Calculated properties

Task: estimate the rev-vdW-DF2 result for a two-dimensional (2D) nanosheet of GeS3Se3Sn2 (Cm) (number of layers: 1).
Answer: effective mass of electrons 0.34 m0

Q: What does PBE+D3(BJ) give for a two-dimensional (2D) nanosheet of beta-divanadium pentoxide (2-layer)?
A: The effective mass of electrons is 0.71 m0.

Q: What does GLLB-SC give for a sheet of ZrSe2?
A: The effective mass of electrons is 0.41 m0.

Task: estimate the PBE result for Li8SeS3 (Pm-3m).
Answer: effective mass of electrons 0.40 m0

Task: estimate the AM05 result for O4SnZr (Pmma).
Answer: effective mass of electrons 0.98 m0

Task: estimate the optB88-vdW result for a two-dimensional (2D) nanosheet of CdI2-type hafnium(IV) sulfide (3-layer).
Answer: effective mass of electrons 0.47 m0